Computed values

Within hybrid DFT (HSE06), an O vacancy defect near the polar-face SiO₂/4H-SiC interface, model no. 3 (2.3 Å into the amorphous SiO2 from interface 2, the C face, (000-1), of 4H-SiC against SiO2, at a site bonded to 2 Si) (remark: one site in one model; one charge is only metastable; this method missed its lab check) is found to have a transition level above valence band of 4H-SiC (+2/0) of -0.30 eV, a transition level below conduction band of 4H-SiC (+2/0) of 3.44 eV, a transition level above valence band of amorphous SiO2 (+2/0) of 2.27 eV, a transition level below conduction band of amorphous SiO2 (+2/0) of 5.20 eV, a transition level above valence band of 4H-SiC (+1/0) of -0.71 eV and a transition level below conduction band of 4H-SiC (+1/0) of 3.84 eV.